Simulation summary

Compound & Symmetry & System & Functional & Remark & Result \\
\hline
L10 FeNi & P4/mmm, tetragonal & -1.6% uniaxial deformation along [001] & EAM (force field) & - & energy difference ΔE with respect to the unstrained lattice 0.592 meV/atom; uniaxial stress (+ tensile, − compressive) -0.939 GPa \\
AlWN$_{2}$ & P3m1, trigonal & (0001) in-plane biaxial strain of +1.5% & SevenNet-0 (machine-learned potential) & - & energy difference ΔE with respect to the unstrained lattice 4.175 meV/atom; average in-plane stress (tensile positive) 3.665 GPa \\
HfZr2NbO8 & P-4m2 & +3% biaxial strain in the (110) plane, other dimensions held & PBEsol & - & energy difference ΔE with respect to the unstrained lattice 24.59 meV/atom; average in-plane stress (tensile positive) 11.46 GPa \\
ZrHfC$_{2}$ & R-3m, rhombohedral & [1-100], [0001] shear strain component = +4.5% & PET-OMAD-S (machine-learned potential) & - & energy difference ΔE with respect to the unstrained lattice 14.30 meV/atom; shearing stress 8.437 GPa \\
HgZnSeTe & P2 & +3% biaxial strain in the (001) plane & PBEsol & - & energy difference ΔE with respect to the unstrained lattice 8.248 meV/atom; average in-plane stress (tensile positive) 1.743 GPa \\
In2Ga2NAs3 & Pm & +1% biaxial strain in the (100) plane, other dimensions held & LDA & - & energy difference ΔE with respect to the unstrained lattice 2.307 meV/atom; average in-plane stress (tensile positive) 1.691 GPa \\
Suzuki phase MgLi$_{6}$F$_{8}$ & - & (110) in-plane biaxial strain of -2% & PBEsol & - & energy difference ΔE with respect to the unstrained lattice 3.145 meV/atom; average in-plane stress (tensile positive) -2.794 GPa \\
NaSbTe$_{2}$ & R-3m, rhombohedral & +3.6% strain along [0001], no Poisson relaxation & CHGNet 0.3.0 (machine-learned potential) & - & energy difference ΔE with respect to the unstrained lattice 2.229 meV/atom; uniaxial stress (+ tensile, − compressive) 0.590 GPa \\
macedonite (lead titanate) & - & (110)-plane biaxial strain: +1.6%, cell clamped out of plane & PET-MAD-S 1.6 (machine-learned potential) & - & energy difference ΔE with respect to the unstrained lattice 4.085 meV/atom; average in-plane stress (tensile positive) 3.014 GPa \\
NbTiO$_{4}$ & Pmn2$_{1}$, orthorhombic & (100)-plane biaxial strain: +2.4%, cell clamped out of plane & SevenNet-l3i5 (machine-learned potential) & - & energy difference ΔE with respect to the unstrained lattice 16.77 meV/atom; average in-plane stress (tensile positive) 8.923 GPa \\
monoclinic sodium carbonate & - & +1% uniaxial deformation along [001] & PBE+D3 & - & energy difference ΔE with respect to the unstrained lattice 0.180 meV/atom; uniaxial stress (+ tensile, − compressive) 0.488 GPa \\
KRbBrI & P4/mmm, tetragonal & (001) in-plane biaxial strain of +1.2% & PET-OMAD-S (machine-learned potential) & - & energy difference ΔE with respect to the unstrained lattice 1.162 meV/atom; average in-plane stress (tensile positive) 0.358 GPa \\
Mg$_{2}$PBr & R3m, rhombohedral & (11-20) in-plane biaxial strain of -3% & SevenNet-0 (machine-learned potential) & - & energy difference ΔE with respect to the unstrained lattice 6.065 meV/atom; average in-plane stress (tensile positive) -1.207 GPa \\
ReW$_{3}$ & Pm-3n, cubic & (001) in-plane biaxial strain of -1.5% & EAM (force field) & - & energy difference ΔE with respect to the unstrained lattice 6.348 meV/atom; average in-plane stress (tensile positive) -4.392 GPa \\
SiSn & Fm-3m, cubic & (001) in-plane biaxial strain of -1.5% & PBE & doubtful & energy difference ΔE with respect to the unstrained lattice 6.818 meV/atom \\
Ti2TaPd3Ge3 & Amm2 & +3% biaxial strain in the (100) plane, other dimensions held & PET-OMat-S (machine-learned potential) & - & energy difference ΔE with respect to the unstrained lattice 28.46 meV/atom; average in-plane stress (tensile positive) 8.799 GPa \\
Al$_{2}$GaSb$_{2}$As & P3m1, trigonal & (10-10) in-plane biaxial strain of +3% & PBEsol+D3(BJ) & - & energy difference ΔE with respect to the unstrained lattice 17.02 meV/atom; average in-plane stress (tensile positive) 3.240 GPa \\
In$_{5}$GaN$_{6}$ & P3m1, trigonal & +1.2% uniaxial deformation along [0001] & PBEsol & - & energy difference ΔE with respect to the unstrained lattice 1.288 meV/atom; uniaxial stress (+ tensile, − compressive) 2.442 GPa \\
MgSnN$_{2}$ (magnesium tin nitride) & R3m, rhombohedral & +2% uniaxial deformation along [0001] & PBE & - & energy difference ΔE with respect to the unstrained lattice 3.446 meV/atom; uniaxial stress (+ tensile, − compressive) 3.878 GPa \\
Ga$_{8}$Se$_{5}$S$_{3}$ & P3m1, trigonal & (0001) in-plane biaxial strain of -1.5% & MACE-MPA-0+D3(BJ) (machine-learned potential) & - & energy difference ΔE with respect to the unstrained lattice 4.505 meV/atom; average in-plane stress (tensile positive) -2.121 GPa \\
GaIn$_{2}$As$_{3}$ & P3m1, trigonal & (0001)-plane biaxial strain: +4.5%, cell clamped out of plane & r2SCAN+D4 & - & energy difference ΔE with respect to the unstrained lattice 44.16 meV/atom; average in-plane stress (tensile positive) 5.418 GPa \\
Sn$_{2}$Si$_{3}$ & Imm2, orthorhombic & [100], [001] shear strain component = +2.25% & GFN1-xTB (tight binding) & - & energy difference ΔE with respect to the unstrained lattice 1.419 meV/atom; shearing stress 0.757 GPa \\
InGa2P3 & Imm2 & +2% biaxial strain in the (001) plane, other dimensions held & PBEsol & - & energy difference ΔE with respect to the unstrained lattice 8.698 meV/atom; average in-plane stress (tensile positive) 3.200 GPa \\
GeSi5N8 & I-4 & +1% biaxial strain in the (001) plane & MACE-MPA-0 (machine-learned potential) & - & energy difference ΔE with respect to the unstrained lattice 2.163 meV/atom; average in-plane stress (tensile positive) 3.451 GPa \\
Al$_{2}$Ga$_{2}$Sb$_{3}$P & P3m1, trigonal & (0001) in-plane biaxial strain of -3% & TPSS & doubtful: it includes the strain energy of another functional's geometry & energy difference ΔE with respect to the unstrained lattice 30.30 meV/atom \\
trigonal lithium hexafluorozirconate & - & (0001) in-plane biaxial strain of +1% & SCAN & - & energy difference ΔE with respect to the unstrained lattice -0.298 meV/atom; average in-plane stress (tensile positive) 1.000 GPa \\
ZnK3H5 & I4/mcm & +0.75% biaxial strain in the (100) plane & PET-OMat-S (machine-learned potential) & - & energy difference ΔE with respect to the unstrained lattice 0.209 meV/atom; average in-plane stress (tensile positive) 0.249 GPa \\
SnGe$_{5}$N$_{8}$ & R-3m, rhombohedral & (11-20) in-plane biaxial strain of -0.8% & PBEsol & - & energy difference ΔE with respect to the unstrained lattice 2.303 meV/atom; average in-plane stress (tensile positive) -4.135 GPa \\
filled skutterudite Ru$_{4}$LaP$_{12}$ & - & -0.5% uniaxial deformation along [001] & PET-MAD-S 1.6 (machine-learned potential) & - & energy difference ΔE with respect to the unstrained lattice 0.298 meV/atom; uniaxial stress (+ tensile, − compressive) -1.262 GPa \\
Mo4GaSe8 & F-43m & +0.5% biaxial strain in the (111) plane & PET-OMat-S (machine-learned potential) & - & energy difference ΔE with respect to the unstrained lattice 0.483 meV/atom; average in-plane stress (tensile positive) 0.715 GPa \\
NbP (niobium phosphide) & I4$_{1}$md, tetragonal & (001) in-plane biaxial strain of +2% & MS2 & - & energy difference ΔE with respect to the unstrained lattice 14.31 meV/atom; average in-plane stress (tensile positive) 7.489 GPa \\
Ge$_{3}$Si$_{5}$ & Cmm2, orthorhombic & +0.8% uniaxial deformation along [010] & r²SCAN & - & energy difference ΔE with respect to the unstrained lattice 0.646 meV/atom; uniaxial stress (+ tensile, − compressive) 1.275 GPa \\